| crystal | case | theory | remark | result |
|---|---|---|---|---|
| neutral Li atom interacting with a neutral K atom in vacuum | state: lowest found, energy reference: free atoms | scalar-relativistic PBE0 | not checked against measurements | interaction energy at a separation of 0.25 Å 952.0 eV; interaction energy at a separation of 0.3 Å 656.1 eV; interaction energy at a separation of 0.35 Å 463.1 eV; interaction energy at a separation of 0.4 Å 334.5 eV; interaction energy at a separation of 0.45 Å 247.6 eV; interaction energy at a separation of 0.5 Å 188.0 eV |
| an isolated pair of neutral Ti and Te atoms | lowest electronic state found, relative to the separate atoms | scalar-relativistic LDA | not checked against measurements | interaction energy at a separation of 0.25 Å 11565.2 eV; interaction energy at a separation of 0.3 Å 7446.4 eV; interaction energy at a separation of 0.35 Å 5021.3 eV; interaction energy at a separation of 0.4 Å 3521.7 eV; interaction energy at a separation of 0.45 Å 2557.4 eV; interaction energy at a separation of 0.5 Å 1899.1 eV |
| neutral Ne atom interacting with a neutral Cr atom in vacuum | state: lowest found, energy reference: free atoms | scalar-relativistic Hartree-Fock | not checked against measurements | interaction energy at a separation of 2.6 Å 0.232 eV; interaction energy at a separation of 2.8 Å 0.154 eV |
| an isolated pair of neutral Xe and Lu atoms | lowest electronic state found, relative to the separate atoms | scalar-relativistic MP2 | not checked against measurements | interaction energy at a separation of 1.3 Å 94.00 eV; interaction energy at a separation of 1.4 Å 65.70 eV; interaction energy at a separation of 1.5 Å 46.33 eV; interaction energy at a separation of 1.6 Å 32.60 eV; interaction energy at a separation of 1.8 Å 16.62 eV; interaction energy at a separation of 2 Å 8.595 eV |
| neutral Rb atom interacting with a neutral Lu atom in vacuum | state: lowest found, energy reference: free atoms | scalar-relativistic PBE0 | not checked against measurements | interaction energy at a separation of 0.35 Å 8954.1 eV; interaction energy at a separation of 0.4 Å 6109.1 eV; interaction energy at a separation of 0.45 Å 4306.9 eV; interaction energy at a separation of 0.5 Å 3096.7 eV; interaction energy at a separation of 0.6 Å 1622.5 eV; interaction energy at a separation of 0.7 Å 909.0 eV |
| an isolated pair of neutral Ba and Os atoms | lowest electronic state found, relative to the separate atoms | scalar-relativistic Hartree-Fock | not checked against measurements | interaction energy at a separation of 0.9 Å 533.4 eV; interaction energy at a separation of 1 Å 337.5 eV; interaction energy at a separation of 1.1 Å 214.3 eV |
| neutral Br atom interacting with a neutral Cd atom in vacuum | state: lowest found, energy reference: free atoms | scalar-relativistic MP2 | not checked against measurements | interaction energy at a separation of 0.45 Å 3426.7 eV; interaction energy at a separation of 0.5 Å 2457.7 eV; interaction energy at a separation of 0.6 Å 1376.6 eV; interaction energy at a separation of 0.7 Å 828.8 eV; interaction energy at a separation of 0.8 Å 510.0 eV; interaction energy at a separation of 0.9 Å 311.5 eV |
| neutral P atom interacting with a neutral Mo atom in vacuum | state: lowest found, energy reference: free atoms | scalar-relativistic Hartree-Fock | not checked against measurements | interaction energy at a separation of 1.8 Å 3.065 eV; interaction energy at a separation of 2 Å 0.794 eV |
| neutral Lu atom interacting with a neutral Tl atom in vacuum | state: lowest found, energy reference: free atoms | scalar-relativistic PBE0 | not checked against measurements | interaction energy at a separation of 0.45 Å 7617.4 eV; interaction energy at a separation of 0.5 Å 5354.0 eV; interaction energy at a separation of 0.6 Å 2722.8 eV; interaction energy at a separation of 0.7 Å 1499.6 eV; interaction energy at a separation of 0.8 Å 864.4 eV; interaction energy at a separation of 0.9 Å 516.1 eV |
| an isolated pair of neutral C and Ba atoms | lowest electronic state found, relative to the separate atoms | scalar-relativistic MP2 | not checked against measurements | interaction energy at a separation of 1 Å 63.67 eV; interaction energy at a separation of 1.1 Å 39.22 eV; interaction energy at a separation of 1.2 Å 23.62 eV; interaction energy at a separation of 1.3 Å 13.85 eV; interaction energy at a separation of 1.4 Å 7.738 eV; interaction energy at a separation of 1.5 Å 3.883 eV |
| neutral Ti atom interacting with a neutral W atom in vacuum | state: lowest found, energy reference: free atoms | scalar-relativistic LDA | not checked against measurements; lacks spin-orbit coupling, which matters here | interaction energy at a separation of 1 Å 120.4 eV; interaction energy at a separation of 1.1 Å 69.76 eV; interaction energy at a separation of 1.2 Å 39.00 eV; interaction energy at a separation of 1.3 Å 20.11 eV; interaction energy at a separation of 1.4 Å 8.701 eV; interaction energy at a separation of 1.5 Å 2.148 eV |
| neutral Ne atom interacting with a neutral Br atom in vacuum | state: lowest found, energy reference: free atoms | scalar-relativistic MP2 | not checked against measurements | interaction energy at a separation of 0.45 Å 972.7 eV; interaction energy at a separation of 0.5 Å 724.6 eV; interaction energy at a separation of 0.6 Å 425.4 eV; interaction energy at a separation of 0.7 Å 252.4 eV; interaction energy at a separation of 0.8 Å 149.3 eV; interaction energy at a separation of 0.9 Å 90.09 eV |
| neutral Ge atom interacting with a neutral Ag atom in vacuum | state: lowest found, energy reference: free atoms | scalar-relativistic ωB97M-V | not checked against measurements | interaction energy at a separation of 0.3 Å 9307.2 eV; interaction energy at a separation of 0.35 Å 6220.7 eV; interaction energy at a separation of 0.4 Å 4357.7 eV; interaction energy at a separation of 0.45 Å 3135.4 eV; interaction energy at a separation of 0.5 Å 2230.6 eV; interaction energy at a separation of 0.6 Å 1193.9 eV |
| neutral Hg atom interacting with a neutral Bi atom in vacuum | state: lowest found, energy reference: free atoms | scalar-relativistic Hartree-Fock | not checked against measurements | interaction energy at a separation of 0.45 Å 8531.7 eV; interaction energy at a separation of 0.5 Å 5980.6 eV; interaction energy at a separation of 0.6 Å 3206.0 eV; interaction energy at a separation of 0.7 Å 1847.7 eV; interaction energy at a separation of 0.8 Å 1105.8 eV; interaction energy at a separation of 0.9 Å 684.4 eV |
| neutral Zn atom interacting with a neutral Hf atom in vacuum | state: lowest found, energy reference: free atoms | scalar-relativistic r2SCAN | not checked against measurements; lacks spin-orbit coupling, which matters here | interaction energy at a separation of 1.6 Å 11.75 eV; interaction energy at a separation of 1.8 Å 5.241 eV; interaction energy at a separation of 2 Å 2.148 eV; interaction energy at a separation of 2.2 Å 0.562 eV; interaction energy at a separation of 2.4 Å -0.146 eV; interaction energy at a separation of 2.6 Å -0.408 eV |
| neutral Mg atom interacting with a neutral Se atom in vacuum | state: lowest found, energy reference: free atoms | scalar-relativistic CCSD(T) | not checked against measurements | interaction energy at a separation of 0.5 Å 831.5 eV; interaction energy at a separation of 0.6 Å 486.3 eV; interaction energy at a separation of 0.7 Å 282.8 eV; interaction energy at a separation of 0.8 Å 168.3 eV; interaction energy at a separation of 0.9 Å 104.6 eV; interaction energy at a separation of 1 Å 67.92 eV |
| an isolated pair of neutral He and Cs atoms | lowest electronic state found, relative to the separate atoms | scalar-relativistic r2SCAN | not checked against measurements | interaction energy at a separation of 2.4 Å 0.409 eV; interaction energy at a separation of 2.6 Å 0.240 eV; interaction energy at a separation of 2.8 Å 0.154 eV; interaction energy at a separation of 3 Å 0.109 eV; interaction energy at a separation of 3.25 Å 0.078 eV; interaction energy at a separation of 3.5 Å 0.059 eV |
| neutral Mg atom interacting with a neutral Ti atom in vacuum | state: lowest found, energy reference: free atoms | scalar-relativistic Hartree-Fock | not checked against measurements | interaction energy at a separation of 1 Å 71.40 eV; interaction energy at a separation of 1.1 Å 47.52 eV; interaction energy at a separation of 1.2 Å 32.07 eV; interaction energy at a separation of 1.3 Å 22.26 eV; interaction energy at a separation of 1.4 Å 15.93 eV; interaction energy at a separation of 1.5 Å 11.79 eV |
| neutral Ar atom interacting with a neutral Te atom in vacuum | state: lowest found, energy reference: free atoms | scalar-relativistic PBE0 | not checked against measurements | interaction energy at a separation of 1.2 Å 80.06 eV; interaction energy at a separation of 1.3 Å 54.52 eV; interaction energy at a separation of 1.4 Å 36.88 eV; interaction energy at a separation of 1.5 Å 24.86 eV; interaction energy at a separation of 1.6 Å 16.76 eV; interaction energy at a separation of 1.8 Å 7.722 eV |
| neutral Ar atom interacting with a neutral Hg atom in vacuum | state: lowest found, energy reference: free atoms | scalar-relativistic Hartree-Fock | not checked against measurements | interaction energy at a separation of 1.3 Å 52.18 eV; interaction energy at a separation of 1.4 Å 36.48 eV; interaction energy at a separation of 1.5 Å 25.74 eV; interaction energy at a separation of 1.6 Å 18.34 eV; interaction energy at a separation of 1.8 Å 9.619 eV; interaction energy at a separation of 2 Å 5.263 eV |
| neutral Nb atom interacting with a neutral Tl atom in vacuum | state: lowest found, energy reference: free atoms | scalar-relativistic CCSD(T) | not checked against measurements; lacks spin-orbit coupling, which matters here | interaction energy at a separation of 1.8 Å 11.06 eV; interaction energy at a separation of 2 Å 4.183 eV; interaction energy at a separation of 2.2 Å 0.696 eV; interaction energy at a separation of 2.4 Å -0.870 eV; interaction energy at a separation of 2.6 Å -1.463 eV |
| neutral Ge atom interacting with a neutral Cd atom in vacuum | state: lowest found, energy reference: free atoms | scalar-relativistic MP2 | not checked against measurements | interaction energy at a separation of 2.2 Å 0.038 eV; interaction energy at a separation of 2.4 Å -0.193 eV |
| an isolated pair of neutral O and Hg atoms | lowest electronic state found, relative to the separate atoms | scalar-relativistic MP2 | not checked against measurements | interaction energy at a separation of 0.5 Å 990.5 eV; interaction energy at a separation of 0.6 Å 545.3 eV; interaction energy at a separation of 0.7 Å 311.8 eV; interaction energy at a separation of 0.8 Å 184.8 eV; interaction energy at a separation of 0.9 Å 111.9 eV; interaction energy at a separation of 1 Å 67.97 eV |
| an isolated pair of neutral H and V atoms | lowest electronic state found, relative to the separate atoms | scalar-relativistic Hartree-Fock | not checked against measurements | interaction energy at a separation of 0.6 Å 39.05 eV; interaction energy at a separation of 0.7 Å 23.85 eV; interaction energy at a separation of 0.8 Å 15.23 eV; interaction energy at a separation of 0.9 Å 9.617 eV; interaction energy at a separation of 1 Å 5.813 eV; interaction energy at a separation of 1.1 Å 3.185 eV |